Calculated properties

* dehydrated amorphous SiO₂ with 1.4 free OH groups per nm² and strained, exposed Si atoms, SiCl4 adsorbed, 1.45 nm² supercell, gas pressure 10 Pa: transition-state theory on optB88-vdW//r²SCAN+rVV10 (remark: not checked against measurements; one patch of a glass that a learned potential made; the slab has a lower form) log₁₀ of the equilibrium fractional surface coverage of the undissociated molecule at 250 °C, reactions excluded -5.7
* gas-phase ion-pair formation e⁻ + GaH3(NCMe) → GaH2(NCMe)⁺ + H⁻ + e⁻, NCMe: acetonitrile: PBE0-D3(BJ)//ωB97X-D3(BJ) (remark: not checked against measurements) thermodynamic energy threshold E_thr at 0 K 8.10 eV
* amorphous-phase Ru₈₀P₂₀, from a melt-quench simulation: r²SCAN on PBEsol geometries (remark: a learned potential made the glass) approx. PDOS_Ru(E_F)/ΣPDOS(E_F) 99 %, approx. PDOS_P(E_F)/ΣPDOS(E_F) 1 %
* osmium atom replacing molybdenum in a free-standing 2H-MoS₂ monolayer: rev-vdW-DF2 (remark: not checked against measurements) E_form (neutral, hcp Os and bcc Mo references) 3.32 eV
* O vacancy in a-Ga₂O₃, N = 180 atoms, sample 4, E_F − E_CBM = 0, with respect to ½O₂: HISS (remark: a learned potential made the glass; not checked against measurements; corrected for the glass's own relaxation) formation energy E^f[X^q] of the lowest-energy site, q = +2 4.95 eV
* Si–In pair (neutral atoms, isolated), pair energy minus the sum of the isolated-atom energies, lowest state found: scalar-relativistic MP2 (remark: not checked against measurements) interaction potential at an internuclear distance of 0.6 Å 745.5 eV, interaction potential at an internuclear distance of 0.7 Å 460.7 eV, interaction potential at an internuclear distance of 0.8 Å 284.2 eV, interaction potential at an internuclear distance of 0.9 Å 174.0 eV, interaction potential at an internuclear distance of 1 Å 108.4 eV, interaction potential at an internuclear distance of 1.1 Å 69.26 eV
* an extra Al atom in amorphous TeO2, charge +3, mean over cells' lowest sites: r2SCAN (remark: a learned potential made the glass) net Bader charge of Al 2.58 e, total magnetisation 0 μB
* bare Cu(100) surface, ordered monolayer of the thiol C12H26S (R-SH → RS* + ½ H2, R = dodecyl), packing density 5.26 molecules/nm², 2 per supercell: rev-vdW-DF2 (remark: this kind of calculation missed its lab check; without the metal adatoms that real thiolates bind) monolayer thickness (top atom of the uncoated surface to top atom of the molecules, excluding H) 15.3 angstrom
* H(ads) on Ir(111) predosed with B to 23.6 atoms per nm², supercell area of 1.61 nm²: RPBE//rev-vdW-DF2 (remark: the same calculation in rev-vdW-DF2 missed its lab check on clean surfaces; the search may have missed a lower arrangement of the layer; the clean surface's cell may differ in width) change in adsorbate binding energy from the clean surface (positive = weakened, negative = strengthened) -0.26 eV
* one added water molecule (whole or as two hydroxyls) in amorphous InGaZnO4 of low density (4.75 g/cm³), charge 0, as two hydroxyls, with O bonded to Zn at 2.03 Å, Zn at 2.07 Å, In at 2.20 Å, and O bonded to Zn at 1.95 Å, In at 2.19 Å: r2SCAN (remark: a learned potential made the glass) highest local vibrational mode frequency of the defect (harmonic, frozen host) 3532 cm⁻¹, mean q_Bader of that O -1.26 e
* heavily lead-doped silicon (Fd-3m, 3.12% of sites substituted, 1.5×10²¹ cm⁻³), neutral dopants on a regular lattice, r2SCAN cell of the dopant-free crystal, SOC off: LAK on r²SCAN geometries (remark: not checked against measurements) rms electron–impurity matrix element times supercell volume at momentum transfer 1.15 Å⁻¹, 0.13 eV from the band edge 33 eV Å³
* clean Ta(110) surface, reaction BuSH → SH* + C4H9* (BuSH = butanethiol), surface cell area 1.23 nm²: r²SCAN+rVV10 (remark: not checked against measurements) annealed-surface reaction energy, separated reactants to adsorbed products -4.33 eV
* *TaBr₂ → *TaBr + *Br on TaSi₂(101̄2) (Si-terminated): harmonic transition-state theory on RPBE//rev-vdW-DF2 log10 of the forward rate coefficient in s⁻¹ at 200 °C 10.3, log10 of the forward rate coefficient in s⁻¹ at 300 °C 10.7, log10 of the forward rate coefficient in s⁻¹ at 400 °C 10.9, log10 k_b (s⁻¹ per site, unit coverages) at 300 °C 9.5
* monoclinic Al₇GaN₈ [Cm, monoclinic], H_N center, ordered alloy, site 4b, coordination 3 Al + 1 Ga, mean host bond length 1.90 Å: HSE06 r_min(H–Al), charge state q = -2 1.75 angstrom, off-centre displacement of the H atom at charge -2 1.20 angstrom
* mono-F-terminated Si(100)-(2×1) (one F bonded to each dimer atom), etch step (*Ge)(*Si)SiF2 + F(g) → (*Si)SiF3 + *Ge• (F• breaking the Si-Ge back bond, from the Si side; once the site has reacted with 1 F2; Ge in place of one of the site's Si neighbours), 1.18 nm² supercell: r²SCAN+rVV10 (remark: the path was followed in a higher electronic state) ZPE correction to the reaction energy (separated reactants → product) 0.07 eV
* Mg_Ir in IrAl(110) (Al/Ir-terminated, site depth 0.3 Å): rev-vdW-DF2 (remark: this method missed its lab check on pure metals) substitution energy of Mg for Ir relative to bulk Mg and bulk Ir 0.15 eV, solute segregation energy (zero at the corresponding site 4.4 Å deep, negative where this site is more stable) -1.70 eV